crystal, case, functional, remark, ΔE‡ (relative to the separated gas molecule and glass) [eV], reaction barrier measured from the molecule's most stable state beside the bond [eV]
amorphous WO3, "reaction W-O + H2S → W-SH + H-O of one molecule with one W-O bond, at one 1.81 Å bond picked as typical, with the attacked W bonded to 4 O, and the leaving O to 2 W at an angle of 124° to the bond", r²SCAN+rVV10, "barely checked against measurements; a learned potential made the glass; its cells are open ones, with large voids; probably about 0.2 eV too low, to judge by coupled cluster on molecules; the search is unsure in glasses with a metal; the attacked bond doesn't fully break", 0.69, 1.21
amorphous SiO2 of low density, "reaction Si-O + HCl → Si-Cl + H-O of one molecule with one Si-O bond, at one 1.62 Å bond picked for a low transition state, with the attacked Si bonded to 4 O, and the leaving O to 2 Si at an angle of 123° to the bond", r²SCAN+rVV10, "barely checked against measurements; the glass is a bond-switching model; probably about 0.2 eV too low, to judge by coupled cluster on molecules; the attacked bond doesn't fully break", 0.60, 0.95
a-InGaZnO4, "reaction Zn-O + H2 → Zn-H + H-O of one molecule with one Zn-O bond, at one 1.99 Å bond picked as typical, with the attacked Zn bonded to 4 O, and the leaving O to 3 Zn and 1 In at angles of 107°, 108° and 126° to the bond", PBE0-D3(BJ) on r²SCAN+rVV10 geometries, "barely checked against measurements; a learned potential made the glass; other bonds change too; probably about 0.2 eV too low, to judge by coupled cluster on molecules; the search is unsure in glasses with a metal; reducing the cations instead may be far more favourable", 1.54, 0.78
"P-doped silica glass (PSG, atomic P/Si = 1/8, Si32P4O74 supercell)", "reaction Si-O + H2S → Si-SH + H-O of one molecule with one Si-O bond, at one 1.62 Å bond picked as typical, with the attacked Si bonded to 4 O, and the leaving O to 2 Si at an angle of 141° to the bond", r²SCAN+rVV10, "barely checked against measurements; the glass is a bond-switching model; other bonds change too; probably about 0.2 eV too low, to judge by coupled cluster on molecules", 2.36, 1.94